compound; space group; system; theory; result
δ′-Ti2N; I41/amd; (101) surface, 14.9 Å film; DFT-LDA; electronic DOS in a window of about ±0.2 eV centered on the Fermi energy 0.696 states/eV per atom
Mo-Cr compound Mo4Cr5; I4/mmm, no. 139; (110) surface, 12.6 Å film; r²SCAN; electronic DOS in a window of about ±0.2 eV centered on the Fermi energy 0.816 states/eV per atom
scandium manganese ruthenium silicide (ScMnRuSi2); I-4m2, no. 119; (100) surface, 5.8 Å film; GGA-PBEsol; "electronic DOS in a window of about ±0.2 eV centered on the Fermi energy 0.644 states/eV per atom; DOS spin polarization near E_F -10.65 %; maximum local spin moment 3.040 μB"
Zr-Au-Ag compound Zr6AuAg; I4/mmm, no. 139; (100) surface, 11.2 Å film; GGA-PBEsol; electronic DOS in a window of about ±0.2 eV centered on the Fermi energy 1.285 states/eV per atom